Calculated properties

Formula  System  Method  Remark  Height above the adsorbate-free surface's top heavy atom [Å]
(0001) face of ruthenium with 25% of its hcp hollows filled by oxygen in a 2×2 superstructure  O atom (in C12H9Co2O6; bonded to C; O-C 1.14 Å; one of 2 alike) of reacted dicobalt hexacarbonyl tert-butylacetylene (split into C12H9Co2O6 (on O and Ru) and H (on Ru)), coverage 0.57 × 10¹⁴ cm⁻²  r2SCAN+rVV10  other products may be lower  4.0
bare TiN(100)  Cl atom (bonded to W, and to Ti of the surface; Cl-W 2.41 Å, Cl-surface Ti 2.43 Å; one of 2 alike) of intact adsorbed WOCl4, coverage 0.86 per nm²  r2SCAN+rVV10  -  2.4
clean In0.5Ga0.5As(110) slab  Xe atom (no bond to the surface) of reacted XeF2 (split into Xe (with no bond to the surface), F (on Ga) and F (on As)), coverage 0.69 × 10¹⁴ cm⁻²  r2SCAN+rVV10  the alloy is an ordered stand-in; other products may be lower  2.2
bare Ge(100) slab with p(2×2) dimer buckling  Cl atom (in Cl5Si2; bonded to Si; Cl-Si 2.07 Å; one of 4 alike) of reacted Si2Cl6 (split into Cl5Si2 (on Ge) and Cl (on Ge)), coverage 0.78 × 10¹⁴ cm⁻²  r2SCAN+rVV10  other products may be lower  1.4